Computed values

| Crystal | Symmetry | System | Theory | Remark | Surface energy [J/m2] |
|---|---|---|---|---|---|
| CaLa₅Mg₄ (110) surface | P4/mmm, no. 123 | 11.1 Å thin film | r2SCAN+SOC | doubtful: it includes the strain energy of another functional's geometry | 0.79 |
| CdGeN2 | Pna21 | (010) surface, 10.3 Å film | r²SCAN | - | 1.62 |